{"compound": "an O vacancy near the interface of amorphous HfO2 on amorphous In3GaZn2O8", "system": "2.0 Å into the amorphous HfO2 from interface 1, at a site bonded to 2 Hf + 1 Zn", "method": "TASK", "remark": "one site in one model; one charge is only metastable; not converged with the cell's size; a lower structure may be missing; the same calculation in HSE06 missed its lab check", "transition level above valence band of amorphous In3GaZn2O8 (+2/0) [eV]": 2.13}
{"compound": "oxygen-vacancy–nitrogen complex near the interface of an amorphous Al2O3 film on amorphous In3GaZn2O8", "system": "a-In3GaZn2O8 side of interface 2, d = 6.7 Å", "method": "HSE06", "remark": "one site in one model; a metastable level; the glass itself may hold the carrier; includes a wider rearrangement of the stack; this method missed its lab check", "transition level above valence band of amorphous In3GaZn2O8 (+3/+2) [eV]": 1.34, "transition level above valence band of amorphous In3GaZn2O8 (+2/+1) [eV]": 1.61}